DFT results

barium palladium tin antimonide BaPdSnSb (space group Cmcm, No. 63); r2SCAN+rVV10; absorption cross section per unit volume of a small sphere in water from 400 to 700 nm 24 μm²/μm³; absorption cross section per unit volume of a small sphere in water from 700 to 1350 nm 7.4 μm²/μm³
Sr₂AgZn₂ intermetallic (space group C2/m, No. 12); r2SCAN; color coordinate L* 86; a* value -1; color parameter b* 4; chroma in the CIE L*a*b* colour space 4
In2SnO5 (space group Pnma); HSE06; calculated energy gap 2.51 eV
Hf₂Ni₃PdAl₂ intermetallic (space group P4̄m2, No. 115); r2SCAN; Al 3p PDOS per atom integrated over occupied states 2.5; aluminum 3p band centre (filled states only, Fermi level at zero) -3.45 eV
Fe₂La₂NSi₂ (space group C2/m, No. 12); r2SCAN; volume 18.2 Å3/atom
lanthanum manganese nickel germanide LaMnNiGe₂ (space group I4̄m2, No. 119); r2SCAN; elastic constant C11 182 GPa; elastic constant C12 52.0 GPa; elastic constant C13 72.4 GPa; elastic constant C33 144 GPa; elastic constant C44 54.3 GPa; elastic constant C66 53.5 GPa
thallium praseodymium neodymium sulfide Tl₂PrNdS₄ (space group P2/m, No. 10); r2SCAN+rVV10 shifted to the HSE06 gap; refractive index extrapolated to infinite wavelength 2.58; electronic dielectric constant 6.64; index of refraction n for 589 nm light 2.77; birefringence Δn at long wavelengths 0.022; birefringence Δn at 589 nm 0.030; direct-transition absorption onset at α = 1 × 10⁴ cm⁻¹ 2.97 eV
AgBr₂ClTl₂ (space group Cmc2₁, No. 36); HSE06; calculated energy gap 3.29 eV